Calculated properties

| compound | space group | method | formation energy from the elements [eV atom⁻¹] |
|---|---|---|---|
| As₃Ga₆PSb₂ | P1 | DFT-PBEsol | -0.2 |
| Rh4CoNi4 | I4/mmm | PET-OMat-S (machine-learned potential) | 0.0 |
| Ir₆MoTa₅ | Pm | DFT-r2SCAN | -0.6 |
| BiTi | P4/nmm | rev-vdW-DF2 | -0.2 |